Task: estimate the r2SCAN+rVV10 result for the reaction Ru(acac)(CO)2* + H2 → RuH(CO)2* + Hacac on amorphous WO3 with 4.1 OH per nm² (a model of tungsten's native oxide), carrying the product of O-H* + Ru(acac)2(CO)2 → O-Ru(acac)(CO)2* + Hacac (1.46 nm² cell) (remark: one patch of a glass that a learned potential made; the precursor's own reaction is doubtful).
Answer: H-O distance at the transition state (a bond that the reaction forms) 1.24 Å, Ru-H distance at the transition state (a bond that the reaction forms) 1.67 Å, H-H distance at the transition state (a bond that the reaction breaks) 1.19 Å, Ru-O distance at the transition state (a bond that the reaction breaks, shorter of two) 2.11 Å, Ru-O distance at the transition state (a bond that the reaction breaks, longer of two) 2.11 Å and lower bound on the transition state's imaginary frequency 1452 cm-1

Q: What does r2SCAN+rVV10 give for the reaction Zr(NMe2)4 → C8H23N4Zr* + H* (by C-H scission; Zr(NMe2)4 = tetrakis(dimethylamido)zirconium) on disordered RuO2 layer on Ru(0001), with 3.8 OH per nm² (a model of ruthenium's native oxide) (1.57 nm² cell) (remark: its electronic state is in doubt; one patch of a glass that a learned potential made)?
A: The H-O distance at the transition state (a bond that the reaction forms) is 1.31 Å, the C-H distance at the transition state (a bond that the reaction breaks) is 1.50 Å and the lower bound on the transition state's imaginary frequency is 1421 cm-1.

Task: estimate the r2SCAN+rVV10 result for the reaction Ru(acac)(CO)2* + H2 → RuH(CO)2* + Hacac on TiN(111), with a full layer of O in the places of the next N, and H on one O in three, carrying the product of O-H* + Ru(acac)2(CO)2 → O-Ru(acac)(CO)2* + Hacac (1.62 nm² cell) (remark: the precursor's own reaction is doubtful).
Answer: H-O distance at the transition state (a bond that the reaction forms) 1.25 Å, Ru-H distance at the transition state (a bond that the reaction forms) 1.68 Å, H-H distance at the transition state (a bond that the reaction breaks) 1.11 Å, Ru-O distance at the transition state (a bond that the reaction breaks, shorter of two) 2.10 Å, Ru-O distance at the transition state (a bond that the reaction breaks, longer of two) 2.30 Å and lower bound on the transition state's imaginary frequency 1323 cm-1

Q: What does r2SCAN+rVV10 give for the reaction C8H18O3P* + H2 → OctPO3H2 + H* at a full inhibitor layer of octylphosphonic acid (bound by OctPO3H2 + NH2* → PC8H18O3* + NH3; 4.3 per nm²) on amorphous Si3N4 with 4.3 NH2 and 4.3 NH per nm² (1.16 nm² cell) (remark: one patch of a glass that a learned potential made; the slab has a lower form)?
A: The H-O distance at the transition state (a bond that the reaction forms) is 1.27 Å, the H-Si distance at the transition state (a bond that the reaction forms) is 1.66 Å, the H-H distance at the transition state (a bond that the reaction breaks) is 0.96 Å, the O-Si distance at the transition state (a bond that the reaction breaks) is 2.12 Å, the lower bound on the transition state's imaginary frequency is 979 cm-1 and the zero-point correction to the transition-state energy (relative to the separated reactants) is 0.14 eV.